{"formula": "TaSi2", "sg": "P6_222", "case": "tantalum diffusion via vacancies, self-diffusion", "xc": "r²SCAN", "remark": "not checked against measurements; activation energies built on it missed their lab check", "migration barrier (in all three dimensions) [eV]": 5.69}
{"formula": "Li5Ni3N3", "sg": "P-62m", "case": "averaged over orientations, single crystal with fully diffuse surfaces", "xc": "r2SCAN + a Boltzmann size-effect model", "remark": "not checked against measurements; its bulk resistivity comes from a calculation that missed its lab check", "thin-film resistivity at 295 K (5 nm thick) [μΩ cm]": 287, "thin-film resistivity at 295 K (10 nm thick) [μΩ cm]": 158, "thin-film resistivity at 295 K (20 nm thick) [μΩ cm]": 93.6, "thin-film resistivity at 295 K (50 nm thick) [μΩ cm]": 54.8}